Calculated properties

Formula, System, Method, Remark, Maximum C-Fe-F angle [°], Angle subtended at Fe by two F atoms [°]
gaseous FeF2(CO)4⁺, "sextet, cation of: tetracarbonyldifluoroiron", ωB97X-D3(BJ), a ground state's spin is unsure, 164, 113